[r²SCAN+rVV10] C₁₇H₁₆N₂O₄ (P1̄, #2): mean Bader charge (C) = 0.34 e, mean Bader charge (H) = 0.10 e, mean Bader charge (O) = -1.18 e, mean Bader charge (N) = -1.34 e
[r2SCAN] UPt₂Si₂ (P4/nmm, #129): mean Bader charge (U) = 1.72 e, mean Bader charge (Pt) = -1.75 e, mean Bader charge (Si) = 0.89 e
[r2SCAN] ScMg₂Cu₃ (P4/mmm, #123): mean Bader charge (Sc) = 1.50 e, mean Bader charge (Mg) = 1.54 e, mean Bader charge (Cu) = -1.53 e
[r2SCAN] BaSrIn₆ (Pmm2, #25): mean Bader charge (Ba) = 1.16 e, mean Bader charge (Sr) = 1.35 e, mean Bader charge (In) = -0.42 e
[r2SCAN] YbPdCu₄ (F4̄3m, #216): mean Bader charge (Yb) = 1.42 e, mean Bader charge (Pd) = -0.63 e, mean Bader charge (Cu) = -0.20 e
[r2SCAN] Ga9As8N (P1): mean Bader charge (Ga) = 0.85 e, mean Bader charge (As) = -0.77 e, mean Bader charge (N) = -1.50 e
[r2SCAN] Ni₂CuZn₄ (I4/mmm, #139): mean Bader charge (Ni) = -0.32 e, mean Bader charge (Cu) = -0.16 e, mean Bader charge (Zn) = 0.20 e
[r2SCAN] Ba₃BeON₂ (P4/mmm, #123): mean Bader charge (Ba) = 1.41 e, mean Bader charge (Be) = 1.60 e, mean Bader charge (O) = -1.47 e, mean Bader charge (N) = -2.19 e